When a vacancy on an N site in a TiN(111)/a-HfO₂/TiN(111) stack enriched by 5.2 O atoms per square nanometre (within the electrode, d = 3.6 Å from interface 1, site with 6 Ti bonds, 8.6×10¹³ cm^-2) is calculated with r²SCAN (remark: one site in one model; not checked against measurements), the formation energy at the metal gate Fermi level, chemical potential from N₂ molecules is 3.06 eV.